First-principles data

OH/NH-terminated β-Si3N4(0001) (6.0 OH nm⁻², 6.0 NH nm⁻²), band of the N-H stretch of hydrogen-bonded NH bonded to two Si (2 modes per cell) at the reacting site before the step O-H* + HfCl4 → O-HfCl3* + HCl, slab model with a cell area of 1.5 nm² by GGA-PBEsol => average bond length for the stretching mode 1.038 angstrom
gas-phase protolysis Si(CH3)3(N(CH3)2) + CH3C(O)OH → Si(CH3)2(N(CH3)2)(OC(CH3)(O)) + CH4 by transition-state theory with Eckart tunneling on r²SCAN-D4//ωB97X-D3(BJ) (remark: the same calculation in ωB97M-V missed its lab check on rates) => log10 of the high-pressure-limit rate constant (cm³ molecule⁻¹ s⁻¹) at 100 °C -34.9, log10 of the high-pressure-limit rate constant (cm³ molecule⁻¹ s⁻¹) at 200 °C -31.1, log10 of the high-pressure-limit rate constant (cm³ molecule⁻¹ s⁻¹) at 300 °C -28.5, log10 of the high-pressure-limit rate constant (cm³ molecule⁻¹ s⁻¹) at 400 °C -26.6
bare Ru(0001) surface, band of the skeletal bend at C bonded to O and Ru (mixed with the skeletal bend at Ru bonded to C and 9 Ru; 2 modes per cell) at the reacting site before the step W(CO)5* → W(CO)4* + CO* (earlier: W(CO)6 dissociates at its bond to CO), slab model with a cell area of 1.0 nm² by rev-vdW-DF2 (remark: not checked against measurements) => absolute IR intensity A per cell (E-field perpendicular to the surface) 0.1 km/mol
reaction Zr(CH3)2Cp2* → Zr(cyclo[CCHCHCHCH])(CH3)2(Cp)* + H* on Si-terminated ZrSi2(021) (axes c < a < b) by harmonic transition-state theory on optB88-vdW//rev-vdW-DF2 (remark: the same calculation in rev-vdW-DF2 missed its lab check on barriers; a lower path, on which other bonds change too, may exist) => log10 k_fwd (s⁻¹) at 200 °C 0.4, log10 k_fwd (s⁻¹) at 300 °C 2.4, log10 k_fwd (s⁻¹) at 400 °C 3.7, base-10 logarithm of the per-site reverse rate constant in s⁻¹ at 300 °C and unit coverages -3.3, log10 γ at 300 °C, γ = reaction probability per gas-surface collision -5.6
one O2 molecule on free-standing monolayer h-BN with a ten-atom hole (two fused rings) whose 8 rim atoms each carry one H, the relaxed defect's two sides differ, and one is called the upper by RPBE-D3(0) on r²SCAN+rVV10 geometries (remark: r2SCAN+rVV10 missed its lab check on the few such cases measured; bonds of the sheet break open; the molecule pulls one of the sheet's atoms from its place; one such state, which may not be the lowest) => energy of the chemisorbed state relative to the free gas molecule -1.84 eV
pristine Pt(111), ordered monolayer of the sulfonic acid C10H5F17O3S (R-SO3H → RSO3* + ½ H2, R = 1H,1H,2H,2H-perfluorodecyl), 2.5 × 10¹⁴ molecules/cm², 1 per cell by rev-vdW-DF2 (remark: this kind of calculation missed its lab check) => monolayer thickness (top atom of the uncoated surface to top atom of the molecules, excluding H) 12.2 angstrom
elemental silicon-I, complex formed by a substitutional Au dopant and the O interstitial (Au_Si–O_i), net magnetization 0 μB (q = +1), 1 μB (q = 0) by HSE (remark: from an extrapolated curve; such barriers missed their lab check, and real ones can be far lower) => classical electron capture barrier at charge +1 from the configuration coordinate diagram 1.35 eV
a-In–Ga–Zn–O with cation ratio In:Ga:Zn = 3:2:1, In atom (neighbours O at 2.13, 2.14, 2.19 and 2.23 Å; H at 1.83 Å; nearest metal Ga at 2.96 Å; 1.83 Å from the defect) at an O vacancy holding one H (charge -1; as H on metal; the missing O was bonded to 2 In and 1 Ga; nearest metals Ga at 1.7 Å, In at 1.8 Å, In at 2.2 Å, Ga at 3.1 Å and Ga at 3.4 Å) by HSE06 ΔSCF on r²SCAN geometries (remark: not checked against measurements; a learned potential made the glass; it may ionize in a larger cell; metals trap two of the electrons, and in HSE06 such forms are almost never as stable as charge +1; without the cell's charged background, about 0.2 eV higher per unit of positive charge) => In 3d XPS binding energy shift vs. the mean over In atoms in the defect-free film 0.05 eV
short-circuited Pt(111)/Hf0.5Zr0.5O2(111)/Pt(111) capacitor with the film in the ferroelectric Pca2_1 phase, 6 cation planes thick, ordered alloy, fcc Pt strained to fit the film, abrupt single-domain model, polarization counted from cubic fluorite, with 1/2 O added and 1/2 H added for each outermost cation at its top interface, polarized toward the top interface by RPBE on r²SCAN+rVV10 geometries (remark: the same calculation in HSE06 missed its lab check; an electrode reconstructed) => electron barrier Φe at the interface with negative bound polarization charge 2.26 eV, electron barrier height for polarization directed toward the interface 2.49 eV, p-type SBH (polarization away from the interface) 1.88 eV, hole barrier Φh at the interface with positive bound polarization charge 1.64 eV
OH-terminated α-cristobalite SiO2(101) with 4.9 single Si-OH groups per nm², band of the Hf-O stretch of OH bonded to Hf and O (mixed with the skeletal bend at O bonded to Hf and O; one mode per cell) at the reacting site after the step O-HfCl3* + H2O2 → O-HfCl2(OOH)* + HCl (earlier: HfCl4 binds at O-H and loses Cl as HCl), slab model with a cell area of 1.6 nm² by HSE06-D3(BJ) (remark: the product may have lower forms) => average bond length for the stretching mode 2.247 angstrom
gaseous TaF4(NHtBu), name: (tert-butylamido)tetrafluorotantalum by binary-encounter-Bethe (BEB) theory on G0W0 levels//ωB97X-D3(BJ) (remark: not checked against measurements) => total electron impact ionisation cross-section at 100 eV 21.5 Å², total electron impact ionisation cross-section at 200 eV 18.3 Å², total electron impact ionisation cross-section at 500 eV 11.4 Å², total electron impact ionisation cross-section at 1000 eV 7.06 Å²
reaction N2H4* → 2 NH2* on Mo(110) precovered with 1.1 PhMe per nm², periodic surface cell of 1.75 square nanometres by RPBE//rev-vdW-DF2 (remark: not checked against measurements) => energy change of the surface reaction, each species adsorbed on its own -2.62 eV